First-principles data

At the HSE06 level, iron-site ruthenium (Ru(Fe)) in Mg2Fe3P [R-3m] (1/12 substitution) (remark: not the ground state; doubtful) shows a ΔE_sub of -1.5 eV.
According to PBEsol, barium-site calcium (Ca(Ba)) (12-fold site) in Ba2SrIn [P4mm] (1/16 substitution) has a ΔE_sub of 0.0 eV.
At the r²SCAN+rVV10 level, In(001) [P4_132] (t_film = 8.1 Å) (remark: doubtful) shows a density of electronic states g(E) within roughly 0.2 eV on either side of the Fermi level of 0.404 states/eV per atom.
At the r²SCAN+SOC level, a neutral interstitial hydrogen atom (H(i)) in BaCaZnIn [F-43m] (supercell size: 32 atoms, reference: pure elements) (remark: doubtful: it includes the strain energy of another functional's geometry) shows a defect formation enthalpy ΔHf of -0.3 eV.